Ni-Pd compound Ni3Pd (Pmma, #51) by DFT-r2SCAN → bulk modulus K 200 GPa
Ca2WTeO8 (I-4, #82) by DFT-r2SCAN → enthalpy of formation -2.4 eV/atom